Simulation summary

[r2SCAN ΔSCF on r2SCAN+rVV10 geometries] hydroxylated α-Al2O3(0001) slab carrying 15.3 bridging OH groups per square nanometer of surface, O atom (in a molecule with no bond to the surface; bonded to H and P; donating an H bond to O; one of 2 alike) of intact adsorbed BuPO3H2, coverage 0.73 per nm² (remark: its lab check passed, but had no case like this): O 1s core ionization energy (relative to the vacuum level of the surface with no adsorbate, calibrated using one experimental peak) = 536.76 eV, EB(O 1s) − EB(substrate O 1s) = 2.52 eV, initial-state component of the O 1s binding energy shift with respect to the substrate line = 1.78 eV, O 1s XPS shift due to final-state effects, measured from the substrate's own peak = 0.74 eV